We ran DFT (r2SCAN) on OSY (space group Cmce, no. 64) and found that its lowest optical-branch frequency at the BZ center (negative for an imaginary mode) is 122.2 cm⁻¹, its average lattice thermal conductivity at 300 K is 6.460 W/m-K and its directionally averaged lattice thermal conductivity at 300 K without isotope scattering is 6.483 W/m-K.